Simulation summary

Within DFT (r2SCAN), Sb replacing Si in SiGe2N4 (space group P2_1/m) (sublattice concentration 1/4) (remark: doubtful) is found to have a M_tot per cell of 0.500 Bohr magnetons and a maximum spin magnetic moment on a single atom of 0.107 Bohr magnetons.
Within DFT (PBEsol), Ge substituting for Sb in Na3SbO4 (space group P-43n) (1 in 4) is found to have a M_tot per cell of 1 Bohr magnetons and a maximum spin magnetic moment on a single atom of 0.180 Bohr magnetons.
Sc replacing Mo in WMoTe4 (space group P-6m2) (sublattice concentration 1/4) was studied in DFT (PBE) (remark: doubtful: the moment doesn't fit the electron count, so bands are partly filled on this k-mesh), where its M_tot per cell equals 0.896 Bohr magnetons and its maximum spin magnetic moment on a single atom equals 0.246 Bohr magnetons.
Within PBEsol+D3(BJ), a neutral vacancy on the In sublattice in In2Al3As5 (space group Cm) (periodic cell with 30 atoms) (remark: doubtful) is found to have a M_tot per cell of 0.423 Bohr magnetons and a maximum spin magnetic moment on a single atom of 0.115 Bohr magnetons.
A neutral vacancy on the Al sublattice in zinc-blende aluminum monophosphide (periodic cell with 54 atoms) was studied in DFT (LDA) (remark: doubtful: the moment doesn't fit the electron count, so bands are partly filled on this k-mesh), where its M_tot per cell equals 1.25 Bohr magnetons and its maximum spin magnetic moment on a single atom equals 0.226 Bohr magnetons.
Within DFT (LDA), Zn replacing In in a sheet of indium(II) telluride (sublattice concentration 1/18) (remark: doubtful: a missing or small moment may come from starting with too little spin, or none) is found to have a M_tot per cell of 0.000 Bohr magnetons and a maximum spin magnetic moment on a single atom of 0.000 Bohr magnetons.
Within DFT (PBE), Mg replacing Fe in KFeSe2 (space group C2/c) (sublattice concentration 1/8) is found to have a M_tot per cell of 4.058 Bohr magnetons and a maximum spin magnetic moment on a single atom of 2.994 Bohr magnetons.
Within WC, F replacing O (4-fold site) in M'-yttrium orthotantalate (sublattice concentration 1/16) is found to have a M_tot per cell of 1 Bohr magnetons and a maximum spin magnetic moment on a single atom of 0.542 Bohr magnetons.
Within DFT (PBEsol), Pb replacing Al (site 4 of 4) in Al4Ga3P5As2 (space group R3m) (8.33% Pb-doped) (remark: doubtful) is found to have a M_tot per cell of 0.190 Bohr magnetons and a maximum spin magnetic moment on a single atom of 0.024 Bohr magnetons.
F substituting for O (next to 1 Sc and 2 Ta) in ScTaO4 (space group Cmmm) (under -3% of biaxial strain in the (100) plane ({110} on the underlying tetragonal axes), 1 in 16) was studied in DFT (PBEsol) (remark: doubtful: the moment doesn't fit the electron count, so bands are partly filled on this k-mesh), where its M_tot per cell equals 0.500 Bohr magnetons and its maximum spin magnetic moment on a single atom equals 0.125 Bohr magnetons.
Within hybrid DFT (HSE06), Bi replacing Se in WVS3Se (space group P3m1) (sublattice concentration 1/4) (remark: doubtful) is found to have a M_tot per cell of 2.898 Bohr magnetons.
Within DFT (LDA), In replacing Pb in Pb2HfTiO6 (space group P4mm) (sublattice concentration 1/6) is found to have a M_tot per cell of 1 Bohr magnetons and a maximum spin magnetic moment on a single atom of 0.370 Bohr magnetons.
B replacing C in Na2PdC2 (space group P-3m1) (sublattice concentration 1/12) was studied in DFT (PBE) (remark: doubtful), where its M_tot per cell equals 1 Bohr magnetons and its maximum spin magnetic moment on a single atom equals 0.255 Bohr magnetons.
Within DFT (PBE), Sb substituting for Sn (site 2 of 2) in SnSiO4 (space group P2) (1 in 6) is found to have a M_tot per cell of 1 Bohr magnetons and a maximum spin magnetic moment on a single atom of 0.204 Bohr magnetons.
Within PBE+D3(BJ), a neutral vacancy on the Zr sublattice in HfZrSe4 (space group P-3m1) (periodic cell with 24 atoms) (remark: doubtful) is found to have a M_tot per cell of 1.985 Bohr magnetons and a maximum spin magnetic moment on a single atom of 0.143 Bohr magnetons.
A neutral vacancy on the Ge sublattice (site 1 of 2) in Si3Ge2Sn (space group P3m1) (periodic cell with 24 atoms) was studied in DFT (PBE) (remark: doubtful), where its M_tot per cell equals 0.443 Bohr magnetons and its maximum spin magnetic moment on a single atom equals 0.076 Bohr magnetons.